DFT results

1. IrNa$_{4}$O$_{4}$ in #87, T = 300 K: r²SCAN frequency at 50% cumulative lattice thermal conductivity for 100 nm grains 74 1/cm, frequency at 90% cumulative lattice thermal conductivity for 100 nm grains 208 1/cm